DFT results

| Crystal | Space group | System | Method | Remark | Result |
|---|---|---|---|---|---|
| Mg5SeS4 | I4/mmm | V_Mg center, site 2a at 0 0 0 | r2SCAN with HSE06 band edges | - | (1-/2-) double acceptor level above the valence band 1.10 eV; (1-/2-) double acceptor level below the conduction band 2.41 eV |
| SbAsTeSe2 | R3m | V_Te center | DD-RSH-CAM | further charges may be stable | (2+/1+) double donor level above the valence band 0.33 eV; (2+/1+) double donor level below the conduction band 0.00 eV; (1+/0) donor level above the valence band 0.33 eV; donor ionization energy (1+/0) 0.00 eV |
| SrAu2S2 | I41/amd | H_i center | r2SCAN+rVV10 with HSE06 band edges | - | (1+/1-) transition level above the valence band 1.59 eV; (1+/1-) transition level below the conduction band 0.83 eV |
| HgCd3Te4 | I-42m | V_Cd center, site 2b at 0 0 0.5 | HSE06 | further charges may be stable | (2+/0) transition level above the valence band 0.22 eV; (2+/0) transition level below the conduction band 0.93 eV; (0/2-) transition level above the valence band 0.54 eV; (0/2-) transition level below the conduction band 0.61 eV |
| cubic boron arsenide | - | Be_B–V_As pair | HSE06 | Be_B–v_As(-1) can rearrange into a lower defect; Be_B–v_As can rearrange into a lower defect | acceptor ionization energy (0/1-) 1.09 eV; (0/1-) acceptor level below the conduction band 0.74 eV |
| indium phosphide | - | Zn_In–V_In pair | r2SCAN | Zn_In–v_In(0) can rearrange into a lower defect; the host may rearrange around Zn_In–v_In(0); Zn_In–v_In can rearrange into a lower defect | (0/3-) transition level above the valence band 0.92 eV |
| InGaS3 | Cmc21 | S_In center | DD-RSH-CAM | - | (1+/0) donor level above the valence band 0.96 eV; donor ionization energy (1+/0) 2.28 eV; acceptor ionization energy (0/1-) 1.55 eV; (0/1-) acceptor level below the conduction band 1.69 eV |
| Rb2Na3ReO6 | C2/m | N on O's site, site 8j at 0.22 0.37 0.7 | HSE06 | - | acceptor ionization energy (0/1-) 2.13 eV; (0/1-) acceptor level below the conduction band 1.41 eV |
| InAl2As3 | Cc | V_In center | HSE06 | further charges may be stable | (1+/1-) transition level above the valence band 0.92 eV; (1+/1-) transition level below the conduction band 1.12 eV; (1-/2-) double acceptor level above the valence band 0.92 eV; (1-/2-) double acceptor level below the conduction band 1.12 eV; (2-/3-) triple acceptor level above the valence band 1.26 eV; (2-/3-) triple acceptor level below the conduction band 0.78 eV |
| dysprosium oxide | Ia-3 | Fe_i center | r2SCAN with HSE06 band edges | further charges may be stable; 4f levels left out | (1+/0) donor level above the valence band 4.62 eV; donor ionization energy (1+/0) 0.87 eV; acceptor ionization energy (0/1-) 5.03 eV; (0/1-) acceptor level below the conduction band 0.46 eV |
| CsKZrS3 | C2/c | Tb on K's site | HSE06 | further charges may be stable; 4f levels left out | (2+/1+) double donor level above the valence band 2.30 eV; (2+/1+) double donor level below the conduction band 0.70 eV |
| triclinic silver dimolybdate | - | Ag_i center | DD-RSH-CAM | further charges may be stable | (1+/0) donor level above the valence band 3.25 eV; donor ionization energy (1+/0) 0.82 eV |
| Sr2ZnN2 | I4/mmm | Zn_N center | r2SCAN with HSE06 band edges | - | (1+/0) donor level above the valence band 1.29 eV; donor ionization energy (1+/0) 0.38 eV; acceptor ionization energy (0/1-) 1.56 eV; (0/1-) acceptor level below the conduction band 0.11 eV |
| Pb2(BO3)Br | P321 | O_Br center | HSE06 | - | (1+/0) donor level above the valence band 0.99 eV; donor ionization energy (1+/0) 3.29 eV; acceptor ionization energy (0/1-) 1.33 eV; (0/1-) acceptor level below the conduction band 2.96 eV |
| Li2HfF6 | P-31m | interstitial H | DD-RSH-CAM | - | (1+/1-) transition level above the valence band 9.73 eV; (1+/1-) transition level below the conduction band 4.39 eV |
| YAl7N8 | Cm | N_Al center, site 4b at 0.25 0.26 0.51 | HSE06 | further charges may be stable | (2-/3-) triple acceptor level above the valence band 3.96 eV; (2-/3-) triple acceptor level below the conduction band 0.57 eV; (3-/4-) transition level above the valence band 4.31 eV; (3-/4-) transition level below the conduction band 0.21 eV |
| orthorhombic-I HfO2 | Pbca | Hf vacancy | r2SCAN with HSE06 band edges | - | (3-/4-) transition level above the valence band 2.10 eV; (3-/4-) transition level below the conduction band 3.87 eV |
| TeSeO4 | Cc | Cl_O center, site 4a at 0.5 0.25 0.82 | r2SCAN with HSE06 band edges | - | (1+/1-) transition level above the valence band 2.22 eV; (1+/1-) transition level below the conduction band 1.97 eV |
| Ca2ScSbO6 | P21/c | Ca vacancy | HSE06 | - | (2+/2-) transition level above the valence band 1.30 eV; (2+/2-) transition level below the conduction band 4.49 eV |
| CuAu-ordered GaAlAs2 | P-4m2 | interstitial As | r2SCAN with HSE06 band edges | - | (3+/1+) transition level above the valence band 0.09 eV; (3+/1+) transition level below the conduction band 1.75 eV; acceptor ionization energy (0/1-) 0.83 eV; (0/1-) acceptor level below the conduction band 1.01 eV |
| rubidium niobate | P4mm | Tb_Rb center | r2SCAN with HSE06 band edges | further charges may be stable; 4f levels left out | (2+/1+) double donor level above the valence band 3.01 eV; (2+/1+) double donor level below the conduction band 0.06 eV; donor ionization energy (1+/0) 0.01 eV |
| BaAgScSe3 | P21/m | Ba_Sc center | r2SCAN+rVV10 with HSE06 band edges | - | acceptor ionization energy (0/1-) 0.03 eV; (0/1-) acceptor level below the conduction band 1.39 eV |
| calcium orthostannate | Imma | Al_Sn center | HSE06 | further charges may be stable | acceptor ionization energy (0/1-) 1.00 eV; (0/1-) acceptor level below the conduction band 2.73 eV |
| SrSn(PO4)2 | C2/c | O_i center | HSE06 | - | (2+/1+) double donor level above the valence band 0.21 eV; (2+/1+) double donor level below the conduction band 5.61 eV; (1+/0) donor level above the valence band 1.63 eV; donor ionization energy (1+/0) 4.20 eV; acceptor ionization energy (0/1-) 3.54 eV; (0/1-) acceptor level below the conduction band 2.29 eV |